Simulation summary

PET-OMat-S (machine-learned potential) gives Pd3Cu2In2 in C2/m a volume of 15.9 Å³ per atom.

DFT-HSE06 gives Na4CdAs2 in R-3m (+2.4% biaxial strain in the (0001) plane) a volume of 29.9 Å³ per atom.